Calculated properties

At the r²SCAN+rVV10 level, an O vacancy near the interface of SiO$_{2}$-on-Si(001) (structure model 2) (1.4 Å into the Si from interface 1, total charge 0, reaction: Si-Si + H2 → Si-H + H-Si) (remark: one path at one site in one model; may include a change elsewhere in the stack; the reactants have a lower arrangement; not checked against measurements) shows a relative energy of the initial state (zero: separated neutral site and H$_{2}$ gas molecule) of 0.01 eV.